r²SCAN ΔSCF on r²SCAN+rVV10 geometries gives a Si atom (bonded to 2 H, and to O of the surface) of intact adsorbed SiH2 on α-quartz SiO2(0001) with 9.7 geminal silanols per nm² (coverage 0.70 per nm²) (remark: not checked against measurements) a Si 2p3/2 XPS peak shift in binding energy, referenced to Si with 2 bonded H neighbours in SiH2 vapour of -2.59 eV, an initial-state component of the Si 2p3/2 binding energy shift with respect to Si coordinated by 2 H atoms in gaseous SiH2 of -0.96 eV and a final-state contribution to the Si 2p3/2 core-level shift relative to Si bonded to 2 H in gas-phase SiH2 of -1.63 eV.
r²SCAN molecular dynamics predicts that one impact of a neutral 35 eV Ar atom on clean Ru(0001) (impacting along the normal, in-plane distances 0.77 Å from the uppermost Ru and 1.30 Å from an Ru 2.0 Å below the top, at 0 K) (remark: not checked against measurements; one trajectory, not a mean) has a number of ruptured substrate bonds in the final configuration of 0.00.
ωB97M-V//r²SCAN+rVV10 predicts that the reaction Ga* + F* + CH3OH(g) → Ga(OCH3)* + HF(g) at a top Ga atom (originally bonded to 3 N and 3 F) on GaN(0001), with three F for every four top Ga atoms (1.40 nm² cell) (remark: not checked against measurements; the polar slab has an unscreened field) has a ligand uptake energy (negative = exothermic) of -0.27 eV.
PBEsol ΔSCF on r²SCAN+rVV10 geometries predicts that a surface Al atom (bonded to 3 N, and to As of the adsorbate; 0.1 Å below the adsorbate-free surface's top heavy atom) beside intact adsorbed AsH3 on clean AlN(10-10) surface (adsorbate coverage of 1.08 per nm²) (remark: its lab check passed, but had no case like this; at best metastable, as a reacted form is lower) has a binding energy offset of the aluminum 2p3/2 photoemission peak from the substrate's own peak of 0.43 eV.
r2SCAN predicts that a suspended 0.65 nm diameter [0001]-oriented nanowire of Re (P6_3/mmc, #194) (10 atoms/cell) has a density of states at the Fermi level of 0.760 states/(eV atom).
r²SCAN+rVV10 gives the ligand transfer O* + NbCl5 → O-NbCl4* + Cl*, which hands Cl to a top Ga atom (originally bonded to 3 O) on pristine β-Ga2O3(010) (lateral cell area of 1.37 nm²) (remark: not checked against measurements; the surface is metastable, as it has a lower form) an adsorption energy before reaction (negative if bound) of -3.64 eV.
optB86b-vdW on r²SCAN geometries predicts that nickel diffusion by exchange with a vacancy in AlV2C (P6_3/mmc, #194) (occupying the Al lattice site, associated with a missing Al atom) (remark: not checked against measurements) has an impurity–vacancy binding energy (positive if attractive) of -0.11 eV.
ωB97M-V/C-PCM//B3LYP-D4 gives H3PO4-promoted cleavage of the Si-O bond of Si(OH)3-OPO(OH)2 by water in aqueous solution (cluster model of phosphosilicate glass) (explicit solvation by 3 further H2O, 1 mol dm⁻³ etchant, by an associative mechanism) (remark: this method missed its lab check) a ΔG of the reactant complex vs. separated reactants (25 °C) of -19.6 kJ mol⁻¹ and a Gibbs free energy change from the separated reactants to the product complex at 25 °C of -3.1 kJ mol⁻¹.